{"compound": "Cu2InAlTe4", "space_group": "I-4, no. 82", "system": "manganese dopant on a copper site", "method": "the study of a defect (r2SCAN+rVV10, against HSE06's band edges)", "E_form (mid-gap Fermi level, growth conditions favoring the defect) [eV]": 0.47}
{"compound": "AgMg2InTe4", "space_group": "I-42m, no. 121", "system": "antimony dopant on a tellurium site", "method": "the study of a defect (r2SCAN+rVV10, against HSE06's band edges, with one trapped carrier's self-interaction removed)", "E_form (mid-gap Fermi level, growth conditions favoring the defect) [eV]": 1.26}
{"compound": "W3MoSe8", "space_group": "P-6m2", "system": "Ge on Se's site", "method": "the study of a defect (r2SCAN+rVV10, against HSE06's band edges)", "E_form (mid-gap Fermi level, growth conditions favoring the defect) [eV]": 1.67}
{"compound": "SrTe3O8", "space_group": "P42/m, no. 84", "system": "germanium dopant on a tellurium site", "method": "the study of a defect (r2SCAN, against HSE06's band edges, with one trapped carrier's self-interaction removed)", "E_form (mid-gap Fermi level, growth conditions favoring the defect) [eV]": 1.82}
{"compound": "Bi2Mg4O9", "space_group": "P-3c1", "system": "interstitial Mg", "method": "the study of a defect (r2SCAN, against HSE06's band edges)", "E_form (mid-gap Fermi level, growth conditions favoring the defect) [eV]": 0.44, "ΔEf of the interstitial (EF at mid-gap, μ of the pure element) [eV]": -5.39}
{"compound": "GaAlSb2", "space_group": "R3m", "system": "Sr on Ga's site", "method": "the study of a defect (r2SCAN, against HSE06's band edges)", "E_form (mid-gap Fermi level, growth conditions favoring the defect) [eV]": 2.47, "E_form (lowest-energy defect site, midgap EF, growth conditions favouring the defect) [eV]": 2.47}
{"compound": "wurtzite zinc(II) selenide", "system": "bismuth dopant on a selenium site", "method": "the study of a defect (r2SCAN, against HSE06's band edges)", "E_form (mid-gap Fermi level, growth conditions favoring the defect) [eV]": 1.68}
{"compound": "Mg3ZnTe4", "space_group": "P-43m, no. 215", "system": "germanium dopant on a tellurium site", "method": "the study of a defect (r2SCAN+rVV10, against HSE06's band edges)", "E_form (mid-gap Fermi level, growth conditions favoring the defect) [eV]": 2.54}
{"compound": "Ti2SnO6", "space_group": "P-31m", "system": "Fe on Sn's site", "method": "the study of a defect (r2SCAN, against HSE06's band edges)", "E_form (mid-gap Fermi level, growth conditions favoring the defect) [eV]": 1.13}
{"compound": "AgZn3GaS5", "space_group": "P1, no. 1", "system": "antimony dopant on a sulfur site", "method": "the study of a defect (r2SCAN, against HSE06's band edges)", "E_form (mid-gap Fermi level, growth conditions favoring the defect) [eV]": 1.94}
{"compound": "CuHg2AlS4", "space_group": "I-4, no. 82", "system": "interstitial nickel atom", "method": "the study of a defect (r2SCAN, against HSE06's band edges)", "E_form (mid-gap Fermi level, growth conditions favoring the defect) [eV]": 1.28, "ΔEf of the interstitial (EF at mid-gap, μ of the pure element) [eV]": 0.79}
{"compound": "MgHgSi2As4", "space_group": "I-4", "system": "interstitial O", "method": "the study of a defect (r2SCAN, against HSE06's band edges)", "E_form (mid-gap Fermi level, growth conditions favoring the defect) [eV]": 2.67, "ΔEf of the interstitial (EF at mid-gap, μ of the pure element) [eV]": -1.98}
{"compound": "Hg2BeTe3", "space_group": "Cmc21, no. 36", "system": "silver dopant on a mercury site", "method": "the study of a defect (r2SCAN+rVV10, against HSE06's band edges)", "E_form (mid-gap Fermi level, growth conditions favoring the defect) [eV]": -0.05, "E_form (lowest-energy defect site, midgap EF, growth conditions favouring the defect) [eV]": -0.05}
{"compound": "Ca2LaAgF8", "space_group": "I4/mmm", "system": "Na on Ca's site", "method": "the study of a defect (r2SCAN, against HSE06's band edges, with one trapped carrier's self-interaction removed)", "E_form (mid-gap Fermi level, growth conditions favoring the defect) [eV]": -1.54}
{"compound": "LN-type zinc metastannate", "system": "zinc self-interstitial", "method": "the study of a defect (r2SCAN, against HSE06's band edges)", "E_form (mid-gap Fermi level, growth conditions favoring the defect) [eV]": -0.57, "ΔEf of the interstitial (EF at mid-gap, μ of the pure element) [eV]": -1.04}
{"compound": "AgHgPO4", "space_group": "Fdd2, no. 43", "system": "chromium dopant on a phosphorus site", "method": "the study of a defect (r2SCAN, against HSE06's band edges)", "E_form (mid-gap Fermi level, growth conditions favoring the defect) [eV]": 1.55}
{"compound": "CdZn3Se4", "space_group": "P-43m, no. 215", "system": "interstitial neon atom", "method": "the study of a defect (r2SCAN, against HSE06's band edges)", "E_form (mid-gap Fermi level, growth conditions favoring the defect) [eV]": 1.15, "ΔEf of the interstitial (EF at mid-gap, μ of the pure element) [eV]": 1.15}
{"compound": "Ag2Ga2Se3S", "space_group": "C2", "system": "B on Ga's site", "method": "the study of a defect (r2SCAN, against HSE06's band edges)", "E_form (mid-gap Fermi level, growth conditions favoring the defect) [eV]": 0.79}
{"compound": "Cd2GeAs4", "space_group": "Pnma, no. 62", "system": "interstitial argon atom", "method": "the study of a defect (r2SCAN, against HSE06's band edges)", "E_form (mid-gap Fermi level, growth conditions favoring the defect) [eV]": 2.61, "ΔEf of the interstitial (EF at mid-gap, μ of the pure element) [eV]": 2.61}
{"compound": "Y3BiO6", "space_group": "R-3", "system": "interstitial Mg", "method": "the study of a defect (r2SCAN, against HSE06's band edges)", "E_form (mid-gap Fermi level, growth conditions favoring the defect) [eV]": 3.76, "ΔEf of the interstitial (EF at mid-gap, μ of the pure element) [eV]": 0.02}
{"compound": "Ge3SiO8", "space_group": "P3221", "system": "interstitial H", "method": "the study of a defect (r2SCAN, against HSE06's band edges, with one trapped carrier's self-interaction removed)", "E_form (mid-gap Fermi level, growth conditions favoring the defect) [eV]": 0.46}
{"compound": "Sc2Ti2O7", "space_group": "C2/m", "system": "Ca on Sc's site", "method": "the study of a defect (r2SCAN, against HSE06's band edges, with one trapped carrier's self-interaction removed)", "E_form (mid-gap Fermi level, growth conditions favoring the defect) [eV]": 0.71, "E_form (lowest-energy defect site, midgap EF, growth conditions favouring the defect) [eV]": 0.71}
{"compound": "Al4C2SeS", "space_group": "I-4, no. 82", "system": "tellurium dopant on a selenium site", "method": "the study of a defect (r2SCAN, against HSE06's band edges)", "E_form (mid-gap Fermi level, growth conditions favoring the defect) [eV]": 0.93, "E_form (lowest-energy defect site, midgap EF, growth conditions favouring the defect) [eV]": 0.93}
{"compound": "Sr5Ga6O14", "space_group": "P21/c, no. 14", "system": "interstitial calcium atom", "method": "the study of a defect (r2SCAN, against HSE06's band edges)", "E_form (mid-gap Fermi level, growth conditions favoring the defect) [eV]": 0.66, "ΔEf of the interstitial (EF at mid-gap, μ of the pure element) [eV]": -2.00}